Computed values

Formula	Space group	Case	Theory	Near-Fermi-level density of states (DOS, window half-width ≈ 0.2 eV) [states/eV per atom]	Mean in-plane stress (negative in compression) [GPa]
ordered Ta0.2Nb0.8N	Amm2, No. 38	biaxially strained by +2.25% in the (001) plane	DFT (PBEsol)	0.081	15.90